Computed values

crystal  space group  functional  remark  formation energy per atom [eV per atom]
cubic Lu6Bi2O  Fm-3m  AM05  doubtful: it includes the strain energy of another functional's geometry  -0.8
orthorhombic IrSn  Cmcm  SCAN  doubtful: it includes the strain energy of another functional's geometry  -0.2